F on O's site in amorphous In2O3, at an O site originally bonded to In at 2.09 Å, In at 2.10 Å, In at 2.17 Å
functional: HISS
remark: a learned potential made the glass; not checked against measurements; one site in one model
(+1/-1) CTL below the CBM: -0.92 eV

dissociative electron attachment to gas-phase SiF(OSiH3) forming SiH3O⁻ and SiF
functional: r2SCAN-D4//ωB97X-D3(BJ)
remark: not checked against measurements
0 K thermochemical threshold energy: 2.37 eV

Cl2 (one molecule) on hexagonal bilayer SiO2 (free-standing, no defects), in its well within the opening
functional: r2SCAN+rVV10
calculated zone-center energy gap in a periodic sheet of 84 atoms: 3.38 eV

4H-carborundum (space group P63mc), (F_i–F_i) defect complex, lowest-energy structure taken separately for each charge
functional: r2SCAN
remark: not checked against measurements
defect relaxation volume for q = 0: 17.3 Å³
slope of the defect formation energy versus biaxial strain in the (001) plane (tensile positive) for charge state 0: -539 meV/%
strain derivative of the defect formation energy for uniaxial stress along [100] (tensile strain positive), charge state 0, minimum over defect orientations: -286 meV/%
maximum ∂E_form/∂ε over orientations, uniaxial tension along [100] with lateral relaxation, charge state 0: -89 meV/%

non-crystalline In–Ga–Zn oxide with [In]:[Ga]:[Zn] = 2:1:1, O atom (bonded to 1 In, 1 Ga and 1 Zn; 3.44 Å from the defect) at an O vacancy holding two H (charge +2; as one H on metal and a hydroxyl; the missing O was bonded to 2 Ga and 1 Zn; nearest metals Ga at 1.8 Å, Ga at 1.9 Å, Zn at 2.1 Å, Ga at 2.5 Å and Ga at 3.7 Å)
functional: HSE06 on r2SCAN geometries
remark: such values missed their lab check; a learned potential made the glass
oxygen-17 quadrupolar coupling C_Q: 4.77 MHz

clean Ru(0001) vs. methylated amorphous SiO2 as a proxy for SiOCH, with Si-CH3 and OH densities of 2.8 and 1.4 nm⁻², initial uptake of RuO4 after the inhibitor N,N-dimethylaniline (100 Pa; a full layer wherever it stays), precursor pressure at the surface 10 Pa
functional: transition-state theory on rev-vdW-DF2//r2SCAN+rVV10 (no better than guessing on published processes)
remark: this method missed its lab check on sticking probabilities; first steps on ideal surfaces, not a film's selectivity; one patch of a glass that a learned potential made; the slab may have a lower form; this approach missed its lab check on selectivity; uptake on Ru(0001) may be too high; uptake on SiOCH may be too low
log10 of the ratio of the uptake rate on Ru(0001) to that on SiOCH at 150 °C: 13.8
log10 of the ratio of the uptake rate on Ru(0001) to that on SiOCH at 250 °C: 11.9
log10 of the ratio of the uptake rate on Ru(0001) to that on SiOCH at 350 °C: 10.6

gas-phase dissociative ionization e⁻ + TiCl3(SMe) → TiCl2(SMe)⁺ (rearranged) + Cl + 2 e⁻
functional: PBE0-D3(BJ)//ωB97X-D3(BJ)
remark: not checked against measurements
0 K thermochemical threshold energy: 12.12 eV

aqueous oxidation of the Si-Si bond of SiH-Si at a corner of a ten-atom cage cut from silicon and capped with H, as on a (111) face (a cluster model of silicon) by peracetic acid, single-step oxidation in 1 M etchant, 3 extra water molecules treated explicitly
functional: ωB97M-V/SMD//B3LYP-D4
remark: this method missed its lab check
overall free-energy barrier ΔG‡ (25 °C, largest climb from the reactants or any earlier minimum): 121.4 kJ/mol
base-10 logarithm of the per-bond Eyring rate in s⁻¹ at 25 °C and an etchant concentration of 1 mol L⁻¹: -8.5
log_10 of the per-bond second-order Eyring rate constant (M⁻¹ s⁻¹) at 25 °C in the dilute limit: -8.5

Sn-site vacancy in a freestanding monolayer of the 1T polytype of SnSe2
functional: rev-vdW-DF2
remark: a carrier spreads over the cell; the same atoms are lower as another defect; such values missed their lab check
(+2/+1) CTL above the VBM: -0.11 eV
(+2/+1) CTL below the CBM: 0.82 eV
ε(+2/+1) vs. vacuum: -6.29 eV
(+1/0) CTL above the VBM: 0.38 eV
donor ionization energy (+1/0): 0.33 eV
ε(+1/0) vs. vacuum: -5.79 eV

elementary step NH* → H* + N* on NH/Mo(110) (12.5 NH nm⁻² preadsorbed), simulation cell of 1.12 nm² in the surface plane
functional: r2SCAN+rVV10//rev-vdW-DF2
remark: not checked against measurements; the layer rearranges into a higher form than its reference, and a lower one may exist
reaction energy relative to isolated adsorbed species, without coadsorbate interactions: -0.24 eV

amorphous In-Zn oxide (In:Zn = 1:1), O atom (bonded to 1 In and 3 Zn; 2.84 Å from the defect) at an O vacancy holding one H (charge -1; as H on metal; the missing O was bonded to 1 In and 3 Zn; nearest metals Zn at 1.8 Å, Zn at 2.1 Å, In at 2.2 Å, Zn at 2.4 Å and Zn at 3.3 Å)
functional: r2SCAN
remark: such values missed their lab check; a learned potential made the glass; it may ionize in a larger cell; metals trap two of the electrons, and in HSE06 such forms are almost never as stable as charge +1; the sign means little, as η is near 1
oxygen-17 quadrupolar coupling C_Q: -1.66 MHz
quadrupolar asymmetry: 0.91

isolated neutral B–Zr diatomic system, lowest state found, head-on (180° c.m. scattering), c.m. energies
functional: scalar-relativistic Hartree-Fock
remark: not checked against measurements
turning-point distance for a collision energy of 1 eV: 1.662 angstrom
turning-point distance for a collision energy of 3 eV: 1.522 angstrom
turning-point distance for a collision energy of 10 eV: 1.280 angstrom
turning-point distance for a collision energy of 30 eV: 1.048 angstrom
turning-point distance for a collision energy of 100 eV: 0.803 angstrom
turning-point distance for a collision energy of 300 eV: 0.579 angstrom

gas-phase reaction Ti(CH3CH(CH3)O)4 → Ti(CH3CH(CH3)O)3(CH3) + CH3CHO
functional: ωB97M-V//PBE0-D3(BJ)
remark: not checked against measurements
reaction enthalpy at 298 K: 187.5 kJ/mol

gas-phase reaction Ir(MeCp)(CO)2 + H2 → IrH(CO)2 + MeCpH
functional: transition-state theory on ωB97M(2)//PBE0-D3(BJ)
remark: not checked against measurements; the saddle lies below the separated products; oxidative addition wasn't searched
log10 of the effective first-order rate constant in s⁻¹ for 100 Pa of coreactant at 200 °C: -15.8
log10 of the effective first-order rate constant in s⁻¹ for 100 Pa of coreactant at 300 °C: -11.8
log10 of the effective first-order rate constant in s⁻¹ for 100 Pa of coreactant at 400 °C: -9.5

carbon-depositing step CNH2* → NH2* + C* on the (10-11) face of ruthenium
functional: optB88-vdW//rev-vdW-DF2
remark: not checked against measurements
reaction energy relative to isolated adsorbed species, without coadsorbate interactions: -0.74 eV

isolated neutral Mg–Si diatomic system, lowest state found, referenced to the free atoms
functional: scalar-relativistic MP2
remark: not checked against measurements
interaction potential at an internuclear distance of 0.1 Å: 12415.6 eV
interaction potential at an internuclear distance of 0.125 Å: 8719.0 eV
interaction potential at an internuclear distance of 0.15 Å: 6436.7 eV
interaction potential at an internuclear distance of 0.2 Å: 3808.3 eV
interaction potential at an internuclear distance of 0.25 Å: 2400.1 eV
interaction potential at an internuclear distance of 0.3 Å: 1592.9 eV

a Si vacancy near the interface of pseudomorphic Si0.5Ge0.5 on Si(001), 4.9 Å into the Si0.5Ge0.5 from interface 1, at a site bonded to 2 Ge + 2 Si
functional: HSE06
remark: one site in one model
net spin moment, q = 0: 0.00 Bohr magnetons
shortest distance between Si atoms on opposite sides of the vacancy, charge state 0: 2.81 angstrom

reaction 2 RuCl4(g) + 7/2 Si2H6(g) → Ru2Si3(s) + 4 SiCl2(g) + 21/2 H2(g)
functional: ωB97M(2) with measured sublimation enthalpies and rev-vdW-DF2's formation energy of the solid
remark: the same calculation in ωB97M-V missed its lab check
ΔH_298K for the reaction: -9.65 eV

the third transition state in the aqueous cleavage of the Ge-O bond of GeCl2(OH)-OGeH3 (a cluster model of GeO2) by H2O2 (keeping its O-O bond), 3 further explicit waters, etchant at 1 mol/L, associative path; at this point: Ge-O breaks
functional: ωB97M-V/SMD//B3LYP-D4
Wiberg bond order between the central Ge and the leaving O: 0.17
IAO-derived charge of the germanium center: 1.42 e
intrinsic atomic orbital (IAO) charge of the departing oxygen: -0.83 e

vanadium trialuminide (space group I4/mmm), randomly located aluminum vacancy defects (V_Al), D022 structure, 6.2 per 100 lattice sites, or 8% of the Al sites, begun with parallel moments
functional: LDA on PBEsol geometries
remark: a cell changed shape, which a film might not allow
magnetic moment magnitude averaged over atoms: 0.02 Bohr magnetons
largest absolute magnetic moment on any atom: 1.18 Bohr magnetons

the reaction Si3H8* → SiH3SiHSiH3* + H* on Si-terminated MnP-type RhSi(011) (axes b < a < c)
functional: rev-vdW-DF2
remark: this method missed its lab check; it probably has a faster way to split
transition-state energy relative to the adsorbed reactant: 0.85 eV
TS energy vs. gas-phase reactant: -0.27 eV

an isolated pair of neutral Si and Pd atoms, lowest electronic state found, relative to the separate atoms
functional: scalar-relativistic LDA
remark: not checked against measurements
interaction potential at an internuclear distance of 1.8 Å: -3.398 eV
interaction potential at an internuclear distance of 2 Å: -4.448 eV

amorphous In-Ga-Zn oxide (In:Ga:Zn = 1:2:1), Ga atom (bonded to 4 O; to 5 O without the defect; 2.07 Å from the defect) at an O vacancy holding two H (charge +2; as one H on metal and a hydroxyl; the missing O was bonded to 2 In, 1 Ga and 1 Zn; nearest metals Zn at 2.0 Å, Ga at 2.1 Å, In at 2.5 Å, In at 2.9 Å and Ga at 3.2 Å)
functional: r2SCAN
remark: such values missed their lab check; a learned potential made the glass
⁷¹Ga quadrupolar coupling constant C_Q: 13.7 MHz
quadrupolar asymmetry: 0.29

GaN (P63mc) with Te on 2.08% of the N sites (9.2×10²⁰ cm⁻³), periodic array of neutral dopants, at the undoped r2SCAN lattice, no spin-orbit coupling
functional: HSE06 on r2SCAN geometries
remark: this method missed its lab check
Fermi energy EF above the valence-band maximum (VBM): 4.098 eV
shift of the absorption edge to higher energy: 1.066 eV
electron optical effective mass: 0.410 m0
ωp (unscreened): 1.75 eV